Mg2CdZn3O6 (space group R3, #146) by r2SCAN => atomic volume 12.4 Å^3/atom
Lu2AgTl (space group Fm-3m, #225) by rev-vdW-DF2 (remark: doubtful: the pseudopotential, basis or grid may have caused an error) => softest optical mode frequency at q = 0 (negative if unstable) 64.12 1/cm